## Si-N bond breaking in silicon nitride (modeled by the cluster Si(OH)3-N(SiH3)2) by an aqueous etchant of HF plus H3PO4, 3 more waters included explicitly, 1 mol dm⁻³ etchant with its components already associated, proceeds associatively
LC-ωPBE-D3(BJ)/SMD//B3LYP-D4 results
remark: this method missed its lab check
Gibbs energy of the reactant complex relative to the separated reactants (25 °C): 20.3 kJ/mol
Gibbs energy of the first transition state relative to the separated reactants (Si-F forms, 25 °C): 59.3 kJ/mol
Gibbs energy of the first intermediate relative to the separated reactants (adduct, 25 °C): 38.9 kJ/mol
Gibbs energy of the second transition state relative to the separated reactants (2 H transfers, 25 °C): 40.6 kJ/mol
Gibbs energy of the second intermediate relative to the separated reactants (adduct, 25 °C): 29.5 kJ/mol
Gibbs energy of the third transition state relative to the separated reactants (H transfer, 25 °C): 46.2 kJ/mol

## the aqueous cleavage of the Ti-O bond of Ti(OH)3-OSi(OH)3 (a cluster model of a silicate of Ti) by OH⁻, 3 further explicit waters, etchant at 1 mol/L, hydrolysis
LC-ωPBE-D3(BJ)/SMD//B3LYP-D4 results
remark: this method missed its lab check; includes the metal's uptake of water; the metal may hold too few waters; forms with a further bridge, which can be much lower, were left out
Gibbs energy of the reactant complex relative to the separated reactants (25 °C): -50.6 kJ/mol
Gibbs energy of the product complex relative to the separated reactants (25 °C): -29.4 kJ/mol

## OH⁻ attack on SiH3–OSiH3 (molecular model of HSQ) in water with cleavage of the Si–O bond, plus 3 explicit H2O, etchant conc. 1 M, proceeding associatively
LC-ωPBE-D3(BJ)/SMD//B3LYP-D4 results
remark: this method missed its lab check
Gibbs energy of the reactant complex relative to the separated reactants (25 °C): 38.6 kJ/mol
Gibbs energy of the intermediate relative to the separated reactants (adduct, 25 °C): 10.4 kJ/mol
Gibbs energy of the second transition state relative to the separated reactants (Si-O breaks, 25 °C): 29.2 kJ/mol
Gibbs energy of the product complex relative to the separated reactants (25 °C): -2.6 kJ/mol

## Si-N cleavage reaction in the SiN_x wet etch by aqueous H3PO4 (model cluster Si(NH2)2F-NHSiH3), plus 2 explicit H2O, etchant conc. 1 M, proceeding associatively
ωB97M-V/C-PCM//B3LYP-D4 results
remark: this method missed its lab check
Gibbs energy of the reactant complex relative to the separated reactants (25 °C): 8.4 kJ/mol
Gibbs energy of the first transition state relative to the separated reactants (Si-O forms, 25 °C): 9.9 kJ/mol
Gibbs energy of the first intermediate relative to the separated reactants (adduct, 25 °C): -41.0 kJ/mol
Gibbs energy of the second transition state relative to the separated reactants (2 H transfers, 25 °C): -17.4 kJ/mol
Gibbs energy of the second intermediate relative to the separated reactants (adduct, 25 °C): -52.6 kJ/mol
Gibbs energy of the third transition state relative to the separated reactants (Si-O forms, 25 °C): -38.5 kJ/mol

## the aqueous oxidation of the Ge-Ge bond of GeF3-GeH3 (a cluster model of germanium) by peracetic acid, 3 further explicit waters, etchant at 1 mol/L, multistep oxidation
PBE0-D3(BJ)/SMD//B3LYP-D4 results
remark: this method missed its lab check
Gibbs energy of the reactant complex relative to the separated reactants (25 °C): 30.2 kJ/mol
Gibbs energy of the first transition state relative to the separated reactants (Ge-O forms, Ge-Ge breaks and H transfer, 25 °C): 35.3 kJ/mol
Gibbs energy of the first intermediate relative to the separated reactants (with the bond broken and nothing in its place, 25 °C): 23.7 kJ/mol
Gibbs energy of the second intermediate relative to the separated reactants (with the bond broken and nothing in its place, 25 °C): 23.5 kJ/mol
Gibbs energy of the third intermediate relative to the separated reactants (with the bond broken and nothing in its place, 25 °C): 23.9 kJ/mol
Gibbs energy of the fourth transition state relative to the separated reactants (Ge-O forms, Ge-O breaks, O-O breaks and H transfer, 25 °C): 77.6 kJ/mol

## OH⁻-mediated Ge–O bond scission in the GeO2 model cluster Ge(OH)2F-OGe(OH)3 in water, plus 3 explicit H2O, etchant conc. 1 M, proceeding associatively
PBE0-D3(BJ)/SMD//B3LYP-D4 results
remark: this method missed its lab check
Gibbs energy of the reactant complex relative to the separated reactants (25 °C): -36.3 kJ/mol
Gibbs energy of the first transition state relative to the separated reactants (Ge-O forms and H transfer, 25 °C): -14.7 kJ/mol
Gibbs energy of the intermediate relative to the separated reactants (adduct, 25 °C): -63.4 kJ/mol
Gibbs energy of the second transition state relative to the separated reactants (Ge-O breaks, 25 °C): -12.9 kJ/mol
Gibbs energy of the product complex relative to the separated reactants (25 °C): -59.8 kJ/mol

## aqueous cleavage of the Si-H bond of Si(OSiH3)(SiH3)(OH)-H (a cluster model of silicon with oxygen) by F⁻, plus 3 explicit H2O, etchant conc. 1 M, proceeding associatively
r2SCAN-D4/SMD//B3LYP-D4 results
remark: this method missed its lab check
Gibbs energy of the reactant complex relative to the separated reactants (25 °C): 18.3 kJ/mol
Gibbs energy of the first transition state relative to the separated reactants (Si-F forms, 25 °C): 31.6 kJ/mol
Gibbs energy of the intermediate relative to the separated reactants (adduct, 25 °C): 20.5 kJ/mol
Gibbs energy of the second transition state relative to the separated reactants (Si-H breaks and 2 H transfers, 25 °C): 47.6 kJ/mol
Gibbs energy of the product complex relative to the separated reactants (25 °C): -78.2 kJ/mol

## hydrolytic cleavage of the aluminum–oxygen bond of the Al2O3 model compound Al(OH)2(H2O)-OAl(OH)2(H2O) by H2O in an aqueous medium, 3 extra explicit H2O, pure water, hydrolysis reaction
LC-ωPBE-D3(BJ)/SMD//B3LYP-D4 results
remark: this method missed its lab check; includes the metal's uptake of water; the metal may hold too few waters; forms with a further bridge, which can be much lower, were left out
Gibbs energy of the reactant complex relative to the separated reactants (25 °C): -8.6 kJ/mol
Gibbs energy of the transition state relative to the separated reactants (Al-O breaks, 25 °C): 26.3 kJ/mol
Gibbs energy of the product complex relative to the separated reactants (25 °C): 3.7 kJ/mol

## nucleophilic cleavage by F⁻ of the Si–N bond in the Si(NHSiH3)2F-NHSiH3 cluster model of Si3N4 in aqueous media, plus 3 explicit H2O, etchant conc. 1 M, proceeding associatively
PBE0-D3(BJ)/SMD//B3LYP-D4 results
remark: this method missed its lab check
Gibbs energy of the reactant complex relative to the separated reactants (25 °C): 22.8 kJ/mol
Gibbs energy of the first transition state relative to the separated reactants (Si-O forms and H transfer, 25 °C): 71.2 kJ/mol
Gibbs energy of the first intermediate relative to the separated reactants (adduct, 25 °C): 43.6 kJ/mol
Gibbs energy of the second transition state relative to the separated reactants (2 H transfers, 25 °C): 70.3 kJ/mol
Gibbs energy of the second intermediate relative to the separated reactants (adduct, 25 °C): 36.4 kJ/mol
Gibbs energy of the third transition state relative to the separated reactants (Si-F forms, 25 °C): 90.3 kJ/mol

## reaction in which water, assisted by HF, cleaves the Ge–F bond of [GeF4-F]⁻ in aqueous solution, plus 3 explicit H2O, etchant conc. 1 M, proceeding associatively
ωB97M-V/SMD//B3LYP-D4 results
remark: this method missed its lab check
Gibbs energy of the reactant complex relative to the separated reactants (25 °C): 25.3 kJ/mol
Gibbs energy of the first transition state relative to the separated reactants (Ge-O forms, 25 °C): 33.1 kJ/mol
Gibbs energy of the intermediate relative to the separated reactants (adduct, 25 °C): -19.6 kJ/mol
Gibbs energy of the second transition state relative to the separated reactants (Ge-F breaks and 4 H transfers, 25 °C): 44.8 kJ/mol
Gibbs energy of the product complex relative to the separated reactants (25 °C): 31.3 kJ/mol

## aqueous cleavage of the Si-O bond of Si(CH3)3-OSi(OH)3 (a cluster model of a silylated oxide or low-k film) by HF with acetic acid, 3 more waters included explicitly, 1 mol dm⁻³ etchant with its components already associated, proceeds associatively
r2SCAN-D4/SMD//B3LYP-D4 results
remark: this method missed its lab check
Gibbs energy of the reactant complex relative to the separated reactants (25 °C): 5.8 kJ/mol
Gibbs energy of the first transition state relative to the separated reactants (Si-F forms and 2 H transfers, 25 °C): 83.2 kJ/mol
Gibbs energy of the intermediate relative to the separated reactants (adduct, 25 °C): 83.7 kJ/mol
Gibbs energy of the second transition state relative to the separated reactants (Si-O breaks and 3 H transfers, 25 °C): 84.2 kJ/mol
Gibbs energy of the product complex relative to the separated reactants (25 °C): 7.8 kJ/mol

## Si-N cleavage reaction in the SiN_x wet etch by aqueous H3PO4 (model cluster SiF3-N(SiH3)2), plus 3 explicit H2O, etchant conc. 1 M, proceeding associatively
LC-ωPBE-D3(BJ)/SMD//B3LYP-D4 results
remark: this method missed its lab check
Gibbs energy of the reactant complex relative to the separated reactants (25 °C): 29.8 kJ/mol
Gibbs energy of the first transition state relative to the separated reactants (Si-O forms, 25 °C): 30.0 kJ/mol
Gibbs energy of the first intermediate relative to the separated reactants (adduct, 25 °C): 9.8 kJ/mol
Gibbs energy of the second transition state relative to the separated reactants (H transfer, 25 °C): 36.0 kJ/mol
Gibbs energy of the second intermediate relative to the separated reactants (adduct, 25 °C): 10.5 kJ/mol
Gibbs energy of the third transition state relative to the separated reactants (Si-N breaks, 25 °C): 31.0 kJ/mol

## aqueous cleavage of the Si-Si bond of SiH(OH)-SiH2 in the ring SiH(OH)(SiH2)3 (a cluster model of amorphous silicon) by HF2⁻, plus 3 explicit H2O, etchant conc. 1 M, proceeding associatively
LC-ωPBE-D3(BJ)/SMD//B3LYP-D4 results
remark: this method missed its lab check
Gibbs energy of the reactant complex relative to the separated reactants (25 °C): 26.8 kJ/mol
Gibbs energy of the first transition state relative to the separated reactants (Si-F forms, 25 °C): 52.1 kJ/mol
Gibbs energy of the first intermediate relative to the separated reactants (adduct, 25 °C): 34.6 kJ/mol
Gibbs energy of the second transition state relative to the separated reactants (Si-Si breaks, 25 °C): 45.9 kJ/mol
Gibbs energy of the second intermediate relative to the separated reactants (with the bond broken and a new group on the center, 25 °C): 14.0 kJ/mol
Gibbs energy of the third transition state relative to the separated reactants (2 H transfers, 25 °C): 18.2 kJ/mol

## Si-N cleavage reaction in the SiN_x wet etch by aqueous HF (model cluster Si(NH2)3-N(SiH3)2), plus 3 explicit H2O, etchant conc. 1 M, proceeding associatively
PBE0-D3(BJ)/SMD//B3LYP-D4 results
remark: this method missed its lab check
Gibbs energy of the reactant complex relative to the separated reactants (25 °C): -0.5 kJ/mol
Gibbs energy of the first transition state relative to the separated reactants (Si-F forms, 25 °C): 17.2 kJ/mol
Gibbs energy of the first intermediate relative to the separated reactants (adduct, 25 °C): -37.3 kJ/mol
Gibbs energy of the second transition state relative to the separated reactants (2 H transfers, 25 °C): 0.4 kJ/mol
Gibbs energy of the second intermediate relative to the separated reactants (adduct, 25 °C): -4.0 kJ/mol
Gibbs energy of the third transition state relative to the separated reactants (Si-O forms, 25 °C): 22.8 kJ/mol

## hydrolytic scission of the Si–Si bond of the silicon model cluster SiH(SiH3)2-SiH3 in water with F⁻ assistance, plus 3 explicit H2O, etchant conc. 1 M, proceeding associatively
PBE0-D3(BJ)/SMD//B3LYP-D4 results
remark: this method missed its lab check
Gibbs energy of the reactant complex relative to the separated reactants (25 °C): 30.0 kJ/mol
Gibbs energy of the first transition state relative to the separated reactants (Si-O forms and 2 H transfers, 25 °C): 108.8 kJ/mol
Gibbs energy of the first intermediate relative to the separated reactants (adduct, 25 °C): 94.5 kJ/mol
Gibbs energy of the second transition state relative to the separated reactants (Si-Si breaks, 25 °C): 121.3 kJ/mol
Gibbs energy of the second intermediate relative to the separated reactants (with the bond broken and a new group on the center, 25 °C): 109.7 kJ/mol
Gibbs energy of the third transition state relative to the separated reactants (3 H transfers, 25 °C): 106.2 kJ/mol

## aqueous Si-C hydrolysis of low-k OSG (cluster model Si(OH)3-CH3), 3 additional explicit water molecules, pure water, associative mechanism
LC-ωPBE-D3(BJ)/SMD//B3LYP-D4 results
remark: this method missed its lab check
Gibbs energy of the reactant complex relative to the separated reactants (25 °C): 15.6 kJ/mol
Gibbs energy of the intermediate relative to the separated reactants (adduct, 25 °C): 115.4 kJ/mol
Gibbs energy of the second transition state relative to the separated reactants (Si-C breaks and H transfer, 25 °C): 207.9 kJ/mol
Gibbs energy of the product complex relative to the separated reactants (25 °C): -70.3 kJ/mol

## aqueous reaction Al(OH)2(H2O)-OSi(OH)3 + HF (Al–O cleavage, Al silicate cluster model), 3 added explicit waters, c(etchant) = 1 mol/L, via initial addition of the new group to the metal
DLPNO-CCSD(T)/CBS//B3LYP-D4 plus ωB97M-V/SMD solvation results
remark: this method missed its lab check; includes the metal's uptake of water; the metal may hold too few waters; forms with a further bridge, which can be much lower, were left out
Gibbs energy of the reactant complex relative to the separated reactants (25 °C): -5.4 kJ/mol
Gibbs energy of the first transition state relative to the separated reactants (Al-F forms and H transfer, 25 °C): 20.3 kJ/mol
Gibbs energy of the first intermediate relative to the separated reactants (with the bond whole and a new group other than water on the metal, 25 °C): -44.6 kJ/mol
Gibbs energy of the second transition state relative to the separated reactants (H transfer, 25 °C): -10.7 kJ/mol
Gibbs energy of the second intermediate relative to the separated reactants (with the bond whole and a new group other than water on the metal, 25 °C): -22.6 kJ/mol
Gibbs energy of the third transition state relative to the separated reactants (Al-O breaks, 25 °C): 1.7 kJ/mol

## rupture of the Si–N linkage upon HF2⁻ attack on Si(NH2)2(OH)–N(SiH3)2 (a molecular model of silicon nitride) in aqueous media, plus 3 explicit H2O, etchant conc. 1 M, proceeding associatively
r2SCAN-D4/SMD//B3LYP-D4 results
remark: this method missed its lab check
Gibbs energy of the reactant complex relative to the separated reactants (25 °C): 4.0 kJ/mol
Gibbs energy of the first transition state relative to the separated reactants (Si-F forms, 25 °C): 31.0 kJ/mol
Gibbs energy of the first intermediate relative to the separated reactants (adduct, 25 °C): -23.3 kJ/mol
Gibbs energy of the second intermediate relative to the separated reactants (adduct, 25 °C): 14.4 kJ/mol
Gibbs energy of the third transition state relative to the separated reactants (H transfer, 25 °C): 30.7 kJ/mol
Gibbs energy of the third intermediate relative to the separated reactants (adduct, 25 °C): 26.6 kJ/mol

## In–P bond cleavage in InCl2(H2O)-PH2 (a cluster model of InP) by H3PO4 in aqueous solution, 3 added explicit waters, c(etchant) = 1 mol/L, via initial addition of the new group to the metal
LC-ωPBE-D3(BJ)/SMD//B3LYP-D4 results
remark: this method missed its lab check; includes the metal's uptake of water; the metal may hold too few waters
Gibbs energy of the reactant complex relative to the separated reactants (25 °C): 13.4 kJ/mol
Gibbs energy of the first transition state relative to the separated reactants (In-O forms, 25 °C): 31.6 kJ/mol
Gibbs energy of the first intermediate relative to the separated reactants (with the bond whole and a new group other than water on the metal, 25 °C): -9.3 kJ/mol
Gibbs energy of the second transition state relative to the separated reactants (2 H transfers, 25 °C): 35.5 kJ/mol
Gibbs energy of the second intermediate relative to the separated reactants (with the bond whole and a new group other than water on the metal, 25 °C): -21.8 kJ/mol
Gibbs energy of the third transition state relative to the separated reactants (In-P breaks, 25 °C): 6.2 kJ/mol

## aqueous cleavage of the Si-O bond of Si((CH2)3NH2)(OH)2-OSiH3 (a cluster model of a low-k film or a silane's monolayer) by water, 3 additional explicit water molecules, pure water, associative mechanism
ωB97M-V/C-PCM//B3LYP-D4 results
remark: this method missed its lab check
Gibbs energy of the reactant complex relative to the separated reactants (25 °C): 12.5 kJ/mol
Gibbs energy of the first transition state relative to the separated reactants (Si-O forms, 25 °C): 63.3 kJ/mol
Gibbs energy of the first intermediate relative to the separated reactants (adduct, 25 °C): 61.9 kJ/mol
Gibbs energy of the second intermediate relative to the separated reactants (adduct, 25 °C): 52.7 kJ/mol
Gibbs energy of the third transition state relative to the separated reactants (Si-O breaks, 25 °C): 63.0 kJ/mol
Gibbs energy of the product complex relative to the separated reactants (25 °C): 19.2 kJ/mol

## aqueous cleavage of the Si-Si bond of SiH2(OH)-SiH2PH2 (a cluster model of phosphorus-doped silicon) by OH⁻, plus 3 explicit H2O, etchant conc. 1 M, proceeding associatively
PBE0-D3(BJ)/SMD//B3LYP-D4 results
remark: this method missed its lab check
Gibbs energy of the reactant complex relative to the separated reactants (25 °C): -15.2 kJ/mol
Gibbs energy of the first transition state relative to the separated reactants (Si-O forms and 2 H transfers, 25 °C): 42.6 kJ/mol
Gibbs energy of the first intermediate relative to the separated reactants (adduct, 25 °C): 20.5 kJ/mol
Gibbs energy of the second intermediate relative to the separated reactants (with the bond broken and a new group on the center, 25 °C): -9.3 kJ/mol
Gibbs energy of the third transition state relative to the separated reactants (H transfer, 25 °C): -2.9 kJ/mol
Gibbs energy of the product complex relative to the separated reactants (25 °C): -84.2 kJ/mol

## H2PO4⁻-mediated In–O bond scission in the In2O3 model cluster In(OH)2(H2O)-OIn(OH)2(H2O) in water, 3 added explicit waters, c(etchant) = 1 mol/L, via initial addition of the new group to the metal
ωB97M-V/SMD//B3LYP-D4 results
remark: this method missed its lab check; includes the metal's uptake of water; the metal may hold too few waters; forms with a further bridge, which can be much lower, were left out
Gibbs energy of the reactant complex relative to the separated reactants (25 °C): -37.0 kJ/mol
Gibbs energy of the first transition state relative to the separated reactants (In-O forms, 25 °C): -29.4 kJ/mol
Gibbs energy of the first intermediate relative to the separated reactants (with the bond whole and a new group other than water on the metal, 25 °C): -89.6 kJ/mol
Gibbs energy of the second transition state relative to the separated reactants (In-O forms and H transfer, 25 °C): -85.6 kJ/mol
Gibbs energy of the second intermediate relative to the separated reactants (with the bond whole and a new group other than water on the metal, 25 °C): -88.1 kJ/mol
Gibbs energy of the third transition state relative to the separated reactants (In-O breaks, 25 °C): -42.8 kJ/mol

## HF2⁻-induced Si–Si bond breaking in SiH(OSiH3)2–SiH3 in water (cluster model for native silicon oxide), plus 3 explicit H2O, etchant conc. 1 M, proceeding associatively
ωB97M-V/C-PCM//B3LYP-D4 results
remark: this method missed its lab check
Gibbs energy of the reactant complex relative to the separated reactants (25 °C): 40.8 kJ/mol
Gibbs energy of the first intermediate relative to the separated reactants (adduct, 25 °C): 28.5 kJ/mol
Gibbs energy of the second intermediate relative to the separated reactants (with the bond broken and a new group on the center, 25 °C): 40.7 kJ/mol
Gibbs energy of the third transition state relative to the separated reactants (2 H transfers, 25 °C): 51.1 kJ/mol
Gibbs energy of the product complex relative to the separated reactants (25 °C): -119.8 kJ/mol

## OH⁻-mediated In–Sb bond scission in the InSb model cluster InCl2(H2O)-SbH2 in water, with 3 extra water molecules treated explicitly, 1 mol L⁻¹ etchant, via hydrolysis
ωB97M-V/SMD//B3LYP-D4 results
remark: this method missed its lab check; includes the metal's uptake of water; the metal may hold too few waters
Gibbs energy of the reactant complex relative to the separated reactants (25 °C): -36.7 kJ/mol
Gibbs energy of the intermediate relative to the separated reactants (with the bond broken and no new group other than water on the metal, 25 °C): 65.3 kJ/mol
Gibbs energy of the second transition state relative to the separated reactants (H transfer, 25 °C): 84.9 kJ/mol
Gibbs energy of the product complex relative to the separated reactants (25 °C): 14.3 kJ/mol

## the aqueous cleavage of the Ge-O bond of Ge(OH)2F-OGe(OH)3 (a cluster model of GeO2) by HF2⁻, 3 further explicit waters, etchant at 1 mol/L, associative path
LC-ωPBE-D3(BJ)/SMD//B3LYP-D4 results
remark: this method missed its lab check
Gibbs energy of the reactant complex relative to the separated reactants (25 °C): 12.5 kJ/mol
Gibbs energy of the first transition state relative to the separated reactants (Ge-F forms and H transfer, 25 °C): 18.2 kJ/mol
Gibbs energy of the first intermediate relative to the separated reactants (adduct, 25 °C): -18.0 kJ/mol
Gibbs energy of the second transition state relative to the separated reactants (Ge-F forms and H transfer, 25 °C): 18.1 kJ/mol
Gibbs energy of the second intermediate relative to the separated reactants (adduct, 25 °C): -1.2 kJ/mol
Gibbs energy of the third intermediate relative to the separated reactants (adduct, 25 °C): -1.4 kJ/mol

## B–O bond cleavage in B(OH)2-OB(OH)2 (a cluster model of B2O3) by HF in aqueous solution, plus 3 explicit H2O, etchant conc. 1 M, proceeding associatively
LC-ωPBE-D3(BJ)/SMD//B3LYP-D4 results
remark: this method missed its lab check
Gibbs energy of the reactant complex relative to the separated reactants (25 °C): 19.3 kJ/mol
Gibbs energy of the first transition state relative to the separated reactants (B-F forms and H transfer, 25 °C): 52.6 kJ/mol
Gibbs energy of the first intermediate relative to the separated reactants (adduct, 25 °C): 20.7 kJ/mol
Gibbs energy of the second intermediate relative to the separated reactants (adduct, 25 °C): 33.3 kJ/mol
Gibbs energy of the third transition state relative to the separated reactants (B-O breaks, 25 °C): 39.0 kJ/mol
Gibbs energy of the product complex relative to the separated reactants (25 °C): 19.2 kJ/mol

## aqueous cleavage of the Si-Ge bond of Si(OSiH3)3-GeH3 (a cluster model of SiGe under its native oxide) by water, 3 additional explicit water molecules, pure water, associative mechanism
ωB97M-V/SMD//B3LYP-D4 results
remark: this method missed its lab check
Gibbs energy of the reactant complex relative to the separated reactants (25 °C): 26.8 kJ/mol
Gibbs energy of the first transition state relative to the separated reactants (Si-O forms, 25 °C): 50.1 kJ/mol
Gibbs energy of the first intermediate relative to the separated reactants (adduct, 25 °C): 49.6 kJ/mol
Gibbs energy of the second transition state relative to the separated reactants (Si-Ge breaks and H transfer, 25 °C): 92.3 kJ/mol
Gibbs energy of the second intermediate relative to the separated reactants (with the bond broken and a new group on the center, 25 °C): 54.7 kJ/mol
Gibbs energy of the product complex relative to the separated reactants (25 °C): -85.4 kJ/mol

## aqueous oxidation of the Si-H bond of Si(OH)-H on an edge of a ten-atom cage cut from silicon and capped with H, as on a (100) face (a cluster model of silicon) by peracetic acid, explicit solvation by 3 extra waters, 1 molar etchant, oxidation in more than one elementary step
r2SCAN-D4/SMD//B3LYP-D4 results
remark: this method missed its lab check
Gibbs energy of the reactant complex relative to the separated reactants (25 °C): 15.0 kJ/mol
Gibbs energy of the first transition state relative to the separated reactants (Si-O forms and 3 H transfers, 25 °C): 56.1 kJ/mol
Gibbs energy of the intermediate relative to the separated reactants (adduct, 25 °C): 40.6 kJ/mol
Gibbs energy of the second transition state relative to the separated reactants (H-O forms, Si-H breaks, O-O breaks and 3 H transfers, 25 °C): 55.1 kJ/mol
Gibbs energy of the product complex relative to the separated reactants (25 °C): -418.9 kJ/mol

## aqueous cleavage of the Si-H bond of Si(SiH3)(NH2)(OH)-H (a cluster model of silicon with nitrogen) by water, 3 additional explicit water molecules, pure water, associative mechanism
ωB97M-V/C-PCM//B3LYP-D4 results
remark: this method missed its lab check
Gibbs energy of the reactant complex relative to the separated reactants (25 °C): 19.3 kJ/mol
Gibbs energy of the first transition state relative to the separated reactants (Si-O forms and 2 H transfers, 25 °C): 64.2 kJ/mol
Gibbs energy of the intermediate relative to the separated reactants (adduct, 25 °C): -5.7 kJ/mol
Gibbs energy of the second transition state relative to the separated reactants (Si-H breaks and 2 H transfers, 25 °C): 84.4 kJ/mol
Gibbs energy of the product complex relative to the separated reactants (25 °C): -92.0 kJ/mol

## reaction of H3O⁺(aq) with the SiO2 model cluster Si(OSiH3)2(OCH3)-OSiH3 that hydrolyzes the Si–O bond, plus 3 explicit H2O, etchant conc. 1 M, proceeding associatively
LC-ωPBE-D3(BJ)/SMD//B3LYP-D4 results
remark: this method missed its lab check; probably too high, as the hydronium must stay beside the bond
Gibbs energy of the reactant complex relative to the separated reactants (25 °C): 33.9 kJ/mol
Gibbs energy of the first transition state relative to the separated reactants (Si-O forms and 2 H transfers, 25 °C): 87.3 kJ/mol
Gibbs energy of the first intermediate relative to the separated reactants (adduct, 25 °C): 84.7 kJ/mol
Gibbs energy of the second intermediate relative to the separated reactants (adduct, 25 °C): 80.5 kJ/mol
Gibbs energy of the second transition state relative to the separated reactants (Si-O breaks, 25 °C): 84.4 kJ/mol
Gibbs energy of the product complex relative to the separated reactants (25 °C): 51.1 kJ/mol

## oxidative attack by peroxyacetic acid on the Ge–H bond of GeH3-H in aqueous medium, 3 extra explicit waters, c(etchant) = 1 mol/L, oxidation in one step
ωB97M-V/C-PCM//B3LYP-D4 results
remark: this method missed its lab check
Gibbs energy of the reactant complex relative to the separated reactants (25 °C): 32.2 kJ/mol
Gibbs energy of the product complex relative to the separated reactants (25 °C): -332.3 kJ/mol

## rupture of the Si–N linkage upon H2F3⁻ attack on Si(NH2)3–N(SiH3)2 (a molecular model of silicon nitride) in aqueous media, plus 3 explicit H2O, etchant conc. 1 M, proceeding associatively
LC-ωPBE-D3(BJ)/SMD//B3LYP-D4 results
remark: this method missed its lab check
Gibbs energy of the reactant complex relative to the separated reactants (25 °C): -5.7 kJ/mol
Gibbs energy of the first transition state relative to the separated reactants (Si-F forms, 25 °C): 23.0 kJ/mol
Gibbs energy of the first intermediate relative to the separated reactants (adduct, 25 °C): -28.7 kJ/mol
Gibbs energy of the second intermediate relative to the separated reactants (adduct, 25 °C): 6.4 kJ/mol
Gibbs energy of the third transition state relative to the separated reactants (Si-N breaks, 25 °C): 13.8 kJ/mol
Gibbs energy of the product complex relative to the separated reactants (25 °C): -72.0 kJ/mol